With transition-state theory on rev-vdW-DF2//r²SCAN+rVV10 (no better than guessing on published processes), we obtain for the initial uptake of tetrakis(dimethylamido)hafnium after the inhibitor 3-hexyne (100 Pa; a layer with a one-molecule gap in each cell wherever it stays) on bare TiN(100) vs. a-HfO2, σ(OH) = 6.7 nm⁻² (partial pressure of the precursor: 10 Pa) (remark: this method missed its lab check on sticking probabilities; first steps on ideal surfaces, not a film's selectivity; one patch of a glass that a learned potential made; this approach missed its lab check on selectivity) a log₁₀ of the uptake selectivity ratio, TiN(100) over HfO2, at 150 °C of 0.0 and a log₁₀ of the uptake selectivity ratio, TiN(100) over HfO2, at 250 °C of 0.0.